DFT results

MgBe$_{3}$Po$_{4}$ (space group P-43m, cubic) by revM11 => calculated bandgap energy 5.83 eV
Si$_{5}$Ge$_{4}$Sn (space group Imm2, orthorhombic) by DFT (LDA) (remark: doubtful: the gap is so narrow that the bands may be crossed or inverted) => calculated bandgap energy 0.04 eV
MoPt$_{3}$Si$_{2}$ (space group P4/mmm, tetragonal) by HSE12 => calculated bandgap energy 0.00 eV
InAsS$_{3}$Se (space group P1, triclinic) by hybrid DFT (HSE06) => calculated bandgap energy 2.78 eV
BaLi$_{4}$Sb$_{2}$ (space group R-3m, rhombohedral), [0001]–[11-20] shear strain: +2.25% by DFT-PBEsol => calculated bandgap energy 0.39 eV
Tl$_{4}$O$_{5}$Te (space group I4/m, tetragonal) by hybrid DFT (HSE06) => calculated bandgap energy 2.04 eV
Ti$_{4}$CoNiAl$_{5}$ (space group Pm, monoclinic) by hybrid DFT (HSE06) => calculated bandgap energy 0.00 eV
MnAu5 (space group Pmmn) by DFT-PBEsol => calculated bandgap energy 0.00 eV